First-principles data

When the ordered Sc₀.₇₅In₀.₂₅N(100) surface (I4/mmm) (6.8 Å thick film) is calculated with HSE03, the theoretical Eg^dir is 2.068 eV.